DFT results

According to DD-PBE0, oxygen vacancy in amorphous Ga–Zn–O (Ga:Zn = 1:2) (sample of 28 electron-trapping sites, Fermi energy at the conduction band edge) (remark: a learned potential made the glass; not checked against measurements) has a share of sites whose stable charge is 0 of 100 %.

According to HSE06 hybrid DFT, V_O in a-In-Ga-Zn-O (In:Ga:Zn = 1:4:1) (sample of 32 electron-trapping sites, Fermi energy at the conduction band edge) (remark: a learned potential made the glass; not checked against measurements) has a share of sites whose stable charge is 0 of 62 % and a share of sites whose stable charge is +2 of 38 %.

At the r2SCAN meta-GGA level, oxygen vacancy in amorphous Ga–Zn–O (Ga:Zn = 1:5) (sample of 28 electron-trapping sites, Fermi energy at the conduction band edge) (remark: a learned potential made the glass; not checked against measurements) shows a share of sites whose stable charge is 0 of 61 % and a share of sites whose stable charge is +2 of 39 %.

At the HSE06 hybrid DFT level, an O vacancy in amorphous Ga2O3 (32 sampled sites that can trap electrons, Fermi level at the conduction band minimum) (remark: a learned potential made the glass; not checked against measurements) shows a share of sites whose stable charge is 0 of 97 % and a share of sites whose stable charge is +2 of 3 %.

According to DD-PBE0, V_O in low-density a-InGaZnO4 (5.53 g/cm³) (sample of 32 electron-trapping sites, Fermi energy at the conduction band edge) (remark: a learned potential made the glass; not checked against measurements) has a share of sites whose stable charge is 0 of 97 % and a share of sites whose stable charge is +2 of 3 %.

According to HSE06 (relaxed in HSE06), an O vacancy occupied by two H in amorphous Ga-Zn oxide with Ga:Zn = 5:1 (sample of 8 electron-trapping sites, Fermi energy at the conduction band edge) (remark: a learned potential made the glass; not checked against measurements) has a share of sites whose stable charge is 0 of 88 % and a share of sites whose stable charge is +2 of 12 %.

According to HISS, V_O in a-In-Ga-Zn-O (In:Ga:Zn = 1:3:6) (sample of 32 electron-trapping sites, Fermi energy at the conduction band edge) (remark: a learned potential made the glass; not checked against measurements) has a share of sites whose stable charge is 0 of 81 % and a share of sites whose stable charge is +2 of 19 %.

At the HISS level, V_O in a-In-Ga-Zn-O (In:Ga:Zn = 2:1:3) (sample of 27 electron-trapping sites, Fermi energy at the conduction band edge) (remark: a learned potential made the glass; not checked against measurements) shows a share of sites whose stable charge is 0 of 56 % and a share of sites whose stable charge is +2 of 44 %.

At the HISS level, an O vacancy occupied by two H in amorphous In-Ga oxide with In:Ga = 1:1 (sample of 8 electron-trapping sites, Fermi energy at the conduction band edge) (remark: a learned potential made the glass; not checked against measurements) shows a share of sites whose stable charge is 0 of 62 % and a share of sites whose stable charge is +2 of 38 %.